Calculated properties

r2SCAN+rVV10 with HSE06 band edges run on tetragonal SrS₂(112) covered by hexagonal WC(101̄0) (remark: this method failed a lab check: a barrier's change between two metals on one substrate) finished: electron barrier = 1.10 eV, hole barrier = 1.27 eV
r2SCAN+rVV10 with HSE06 band edges run on Pm-3m Cu3Au(100) on Pnma Sr2Si(001), fit 2 (remark: this method failed a lab check: a barrier's change between two metals on one substrate) finished: electron barrier = 0.243 eV, hole barrier = 0.549 eV
r2SCAN with HSE06 band edges run on Mo deposited on AlP(001) (remark: this method failed a lab check: a barrier's change between two contacts on one III–V crystal; this method failed a lab check: a barrier's change between two nitrides or other such compounds on Si or Ge) finished: electron barrier = 0.576 eV, hole barrier = 1.68 eV
r2SCAN with HSE06 band edges run on NbC deposited on AlSb(001) (remark: this method failed a lab check: a barrier's change between two contacts on one III–V crystal; this method failed a lab check: a barrier's change between two nitrides or other such compounds on Si or Ge) finished: electron barrier = 0.808 eV, hole barrier = 0.763 eV
r2SCAN+rVV10 with HSE06 band edges run on tetragonal PbTiO₃(100) covered by cubic LaZn(110) (remark: this method failed a lab check: a barrier's change between two metals on one substrate) finished: electron barrier = 0.208 eV, hole barrier = 2.65 eV
r2SCAN+rVV10 with HSE06 band edges run on P213 RhSi(111) on R3m MoS2(0001) (remark: this method failed a lab check: a barrier's change between two metals on one substrate) finished: electron barrier = 0.601 eV, hole barrier = 0.810 eV
r2SCAN with HSE06 band edges run on Ca deposited on InAlAs₂(110) (remark: this method failed a lab check: a barrier's change between two contacts on one III–V crystal; this method failed a lab check: a barrier's change between two nitrides or other such compounds on Si or Ge) finished: electron barrier = 0.134 eV, hole barrier = 1.23 eV
r2SCAN with HSE06 band edges run on Er3Si5 on AlGaSb2(001) (remark: this method failed a lab check: a barrier's change between two contacts on one III–V crystal; this method failed a lab check: a barrier's change between two nitrides or other such compounds on Si or Ge; 4f levels left out) finished: electron barrier = 0.368 eV, hole barrier = 0.480 eV
r2SCAN+rVV10 with HSE06 band edges run on P3112 V6C5(0001) on Fm-3m CsH(111) (remark: this method failed a lab check: a barrier's change between two metals on one substrate) finished: electron barrier = 2.86 eV, hole barrier = 0.364 eV
r2SCAN+rVV10 with HSE06 band edges run on Cu(111)/SiO₂(110) (rutile type) interface finished: electron barrier = 3.11 eV [experiment: Cu on SiO2: Schottky barrier for electrons 3.8 eV (metal Fermi level to SiO2 conduction band edge, MOS structure)]
r2SCAN+rVV10 with HSE06 band edges run on cubic MgSe(100) covered by orthorhombic CuTe(001) (remark: this method failed a lab check: a barrier's change between two metals on one substrate) finished: electron barrier = 1.83 eV, hole barrier = 0.705 eV
r2SCAN+rVV10 with HSE06 band edges run on cubic ZnS(110) covered by cubic HfRu(110) (remark: this method failed a lab check: a barrier's change between two metals on one substrate) finished: electron barrier = 0.510 eV, hole barrier = 2.89 eV
r2SCAN+rVV10 with HSE06 band edges run on Fm-3m TiC(100) on F-43m GaSb(100) (remark: this method failed a lab check: a barrier's change between two metals on one substrate) finished: electron barrier = 0.772 eV, hole barrier = -0.158 eV
r2SCAN+rVV10 with HSE06 band edges run on trirutile MgSb₂O₆(100) covered by rhombohedral Ni₃Se₂(101̄1) (remark: this method failed a lab check: a barrier's change between two metals on one substrate) finished: electron barrier = 0.164 eV, hole barrier = 3.11 eV
r2SCAN with HSE06 band edges run on Au on CdZnTe2(110) (remark: this method failed a lab check: a barrier's change between two contacts on one III–V crystal; this method failed a lab check: a barrier's change between two nitrides or other such compounds on Si or Ge) finished: electron barrier = 0.692 eV, hole barrier = 0.785 eV
r2SCAN+rVV10 with HSE06 band edges run on cubic YN(100) covered by hexagonal NiAs(101̄0) (remark: this method failed a lab check: a barrier's change between two metals on one substrate) finished: electron barrier = 0.103 eV, hole barrier = 0.962 eV
r2SCAN+rVV10 with HSE06 band edges run on tetragonal InGaAs₂(100) [zincblende (110)] covered by orthorhombic BaPd(010) (remark: this method failed a lab check: a barrier's change between two metals on one substrate) finished: electron barrier = -0.0588 eV, hole barrier = 0.618 eV
r2SCAN+rVV10 with HSE06 band edges run on 1L WSe₂ contacted by Fe(100) (remark: this method failed a lab check: a barrier's change between two contacts, against spectra) finished: electron barrier = 0.513 eV, hole barrier = 1.24 eV
r2SCAN+rVV10 with HSE06 band edges run on hexagonal CdS(101̄0) covered by cubic TmAu(100), lattice match 4 (remark: this method failed a lab check: a barrier's change between two metals on one substrate; 4f levels left out) finished: electron barrier = -0.159 eV, hole barrier = 2.35 eV
r2SCAN+rVV10 with HSE06 band edges run on cubic PbTiO₃(100) covered by α-Ti₃AlC₂(0001) (remark: this method failed a lab check: a barrier's change between two metals on one substrate) finished: electron barrier = -0.0174 eV, hole barrier = 2.72 eV
r2SCAN+rVV10 with HSE06 band edges run on 1L SnSe contacted by As(0001) (remark: this method failed a lab check: a barrier's change between two contacts, against spectra) finished: electron barrier = 1.11 eV, hole barrier = 0.431 eV
r2SCAN+rVV10 with HSE06 band edges run on Sr(111)/rock salt-structured KCl(001) interface finished: electron barrier = 1.05 eV
r2SCAN with HSE06 band edges run on ZrSi2 on AlGaAs2(110) (remark: this method failed a lab check: a barrier's change between two contacts on one III–V crystal; this method failed a lab check: a barrier's change between two nitrides or other such compounds on Si or Ge) finished: electron barrier = 0.810 eV, hole barrier = 0.929 eV
r2SCAN+rVV10 with HSE06 band edges run on tetragonal PdSe(001) covered by fcc Pt(100) (remark: this method failed a lab check: a barrier's change between two metals on one substrate) finished: electron barrier = 0.182 eV, hole barrier = 0.727 eV
r2SCAN+rVV10 with HSE06 band edges run on rhombohedral Fe₂O₃(101̄1) covered by tetragonal Ir₃Si(101) (remark: this method failed a lab check: a barrier's change between two metals on one substrate) finished: electron barrier = 1.23 eV, hole barrier = 2.21 eV
r2SCAN with HSE06 band edges run on Lu deposited on InAlP₂(110) (remark: this method failed a lab check: a barrier's change between two contacts on one III–V crystal; this method failed a lab check: a barrier's change between two nitrides or other such compounds on Si or Ge) finished: electron barrier = 0.810 eV, hole barrier = 1.42 eV
r2SCAN+rVV10 with HSE06 band edges run on 1L GeS contacted by AuIn₂(111) (remark: this method failed a lab check: a barrier's change between two contacts, against spectra) finished: electron barrier = 0.850 eV, hole barrier = 1.55 eV
r2SCAN+rVV10 with HSE06 band edges run on monoclinic HfO₂(101̄) covered by cubic BaMoO₃(110), lattice match 2 (remark: this method failed a lab check: a barrier's change between two metals on one substrate) finished: electron barrier = 1.14 eV, hole barrier = 4.53 eV
r2SCAN+rVV10 with HSE06 band edges run on cubic BeSe(100) covered by orthorhombic Pt₃Ge₂(101) (remark: this method failed a lab check: a barrier's change between two metals on one substrate) finished: electron barrier = 2.35 eV, hole barrier = 0.991 eV
r2SCAN+rVV10 with HSE06 band edges run on InSe(0001) (P6₃/mmc) covered by body-centered tetragonal In(110) (remark: this method failed a lab check: a barrier's change between two metals on one substrate) finished: electron barrier = -0.142 eV, hole barrier = 1.26 eV
r2SCAN with hybrid band edges run on amorphous Si0.6Zn0.4O1.6 on 4H-SiC (remark: a learned potential made the glass; this method failed a lab check: barrier for electrons) finished: electron barrier = 1.01 eV
r2SCAN+rVV10 with HSE06 band edges run on orthorhombic CaZrO₃(100) covered by TaN(101̄1) (P6̄2m) (remark: this method failed a lab check: a barrier's change between two metals on one substrate) finished: electron barrier = 1.30 eV, hole barrier = 4.33 eV